Computed values

At the r2SCAN level, a pair made of a Cl atom occupying an O lattice site and a Ge atom occupying a Zr lattice site in baddeleyite (ZrO2) (charge state +1, at the O site coordinated by 3 Zr at 2.05–2.16 Å) shows a net atomic charge from Bader analysis for one Zr atom 3.3 Å from the center of the defect of 2.63 e, a net atomic charge from Bader analysis for one O atom 3.3 Å from the center of the defect of -1.36 e, a net atomic charge from Bader analysis for one Zr atom 3.5 Å from the center of the defect of 2.61 e, a net atomic charge from Bader analysis for one O atom 3.5 Å from the center of the defect of -1.30 e, a net atomic charge from Bader analysis for one O atom 3.8 Å from the center of the defect of -1.35 e and a net atomic charge from Bader analysis for one O atom 3.9 Å from the center of the defect of -1.30 e.